{"formula": "bare Mo(110) versus AlN(0001), with NH2 on three in four of the top Al atoms and NH3 on the rest", "case": "initial uptake of bis(acetylacetonato)dioxomolybdenum with no inhibitor, precursor at 10 Pa", "xc": "transition-state theory on optB88-vdW//r²SCAN+rVV10 (no better than guessing on published processes)", "remark": "r2SCAN+rVV10 missed its lab check on sticking probabilities; first steps on ideal surfaces, not a film's selectivity; the limits are for a further step that takes 1 s or no time; this approach missed its lab check on selectivity; uptake on AlN may be too high; uptake on Mo(110) may be too high", "lower limit of log10 of the uptake rate on Mo(110) over that on AlN (150 °C)": 9.8, "lower limit of log10 of the uptake rate on Mo(110) over that on AlN (250 °C)": 9.5, "lower limit of log10 of the uptake rate on Mo(110) over that on AlN (350 °C)": 9.2, "upper limit of log10 of the uptake rate on Mo(110) over that on AlN (150 °C)": 12.6, "upper limit of log10 of the uptake rate on Mo(110) over that on AlN (250 °C)": 14.2, "upper limit of log10 of the uptake rate on Mo(110) over that on AlN (350 °C)": 13.3}